Computed values

With PBEsol+U+V (U and V by linear response), we obtain for tetragonal RbFeF3 [P4/mmm] (element: Fe) a largest moment of an atom by PBEsol+U+V of 3.42 μB.
With r²SCAN+rVV10, we obtain for orthorhombic Zn2CoSe3·8H2O [Pmn21] a volume of 11.8 Å³ per atom.
Calculations on monoclinic CaFeF6 [C2/c] with r²SCAN+U yield a formation energy of -2.90 eV per atom.
Calculations on orthorhombic CsTmZnTe3 [Cmcm] with GGA-PBE yield a density of 5.61 g/cm³ and an energy above competing phases of -28 meV/atom. In experiments on it, the density is 5.955 g/cm³ (orthorhombic, 153 K, calculated from X-ray cell).